Simulation summary

Calculations on salesite Cu(IO3)(OH) with r²SCAN+rVV10 yield a phonon free energy at 50 K of 100 meV atom⁻¹, a phonon free energy at 100 K of 98 meV atom⁻¹, a phonon free energy at 200 K of 88 meV atom⁻¹, a phonon free energy at 298 K of 71 meV atom⁻¹, a phonon free energy at 600 K of -12 meV atom⁻¹ and a phonon free energy at 1000 K of -174 meV atom⁻¹.

With hybrid DFT (HSE06), we obtain for electrons as charge carriers in LiDyGe (P-62m, No. 189) a Seebeck coefficient α for a doping density of 1e+18/cm³ at 600 K of -33 uV/K, a Seebeck coefficient α for a doping density of 1e+19/cm³ at 600 K of -37 uV/K, a Seebeck coefficient α for a doping density of 1e+20/cm³ at 600 K of -59 uV/K and a Seebeck coefficient α for a doping density of 1e+21/cm³ at 600 K of -23 uV/K.

Calculations on Y2Se2S (Cmcm, No. 63) (at 600 kelvin) with DFT (r2SCAN) yield a lattice thermal conductivity κ_L in the a direction of 1.7 W/m-K, a lattice contribution to the b-axis thermal conductivity of 1.2 W/m-K and a lattice thermal conductivity along the c axis of 0.99 W/m-K.

Calculations on Cu8O7 (I-4m2, No. 119) with DFT (r2SCAN) yield an averaged Cu self-IFC of 200 N/m and an averaged O self-IFC of 206 N/m.